Calculated properties

Formula  Case  Functional  Remark  Nuclear quadrupole coupling constant C_Q of ¹⁷O [MHz]  Asymmetry η<sub>Q</sub> of the quadrupole coupling tensor
underdense amorphous InGaZnO<sub>4</sub> of density 4.75 g/cm³  O atom (neighbours Ga at 1.87 Å (which has 4 O), In at 2.15 Å (5 O), In at 2.26 Å (5 O), In at 2.27 Å (5 O); 2.49 Å from the defect) at interstitial H (charge -1; as H on metal; nearest metals In at 1.9 Å, In at 2.1 Å, In at 2.8 Å, In at 2.8 Å and Zn at 2.9 Å)  r²SCAN  such values missed their lab check; a learned potential made the glass; the structure isn't a minimum in HSE06; usually not the lowest form at this charge  1.79  0.74